compound  space group  method  remark  formation energy [eV atom⁻¹]
ZrHfInC  P-6m2  PBEsol  -  -0.79
Ge1 Si1 Ta1  F222  MS2  doubtful: it includes the strain energy of another functional's geometry  -0.27
RuMo2Si6  P-3m1  MACE-MPA-0 (machine-learned potential)  -  -0.13
Zr6HfGeO16  C2  PBE  -  -3.22
intermetallic Fe4Co3Ni  Cmmm  r2SCAN  doubtful: it includes the strain energy of another functional's geometry  -0.16
strontium hafnium titanium oxide Sr3HfTi2O9  P-3m1  MACE-MPA-0 (machine-learned potential)  -  -3.37
intermetallic GdPr2Ni9  R-3m  PBE+U  -  -0.30
Bi1 Sb1 Se3  R3m  rev-vdW-DF2  -  -0.33
As1 B1 Cr1 Fe1  Pmn21  PET-OMat-S (machine-learned potential)  -  0.08
antiperovskite MgCo3C  Pm-3m  PBE  -  -0.10
cadmium mercury zinc selenide Cd2HgZn3Se6  P3m1  PBE+D3(BJ)  doubtful: it includes the strain energy of another functional's geometry  -0.52
intermetallic LuCr5Al7  Imm2  PBE  -  -0.18